| Formula | Space group | Case | Method | Remark | Result |
|---|---|---|---|---|---|
| cobalt copper phosphide (CoCuP) | No. 216 | at the lattice parameters of CoCuAs | HSE06 | - | magnetic moment per atom 0.63 μ_B/atom |
| Ti3Ru2In3 | P-62m | - | r2SCAN-L | - | volume per atom 17.8 Å³ per atom |
| palladium nickel germanide (Pd5NiGe4) | No. 6 | uniaxial [100] strain of -1.5% | PBEsol | - | computed VBM–CBM gap 0.00 eV |
| Ga8P4As3Sb | P3m1 | +1% uniaxial strain along [11-20] | optPBE-vdW | - | volume per atom 23.4 Å³ per atom |
| FePTe | P21/c | - | PBEsol | - | formation energy from the elements -0.49 eV/atom |
| PbGeAs2 | No. 122 | - | TM | doubtful: it relaxed to a cell whose proportions differ from the given one's by over 8% | volume per atom 24.9 Å³ per atom |
| Sc4SnPTe2 | P2/m | - | MACE-MPA-0 (machine-learned potential) | - | bulk modulus B 65 GPa |
| Hf2TiS2Se4 | No. 156 | - | r2SCAN | doubtful: it includes the strain energy of another functional's geometry | formation energy from the elements -1.54 eV/atom |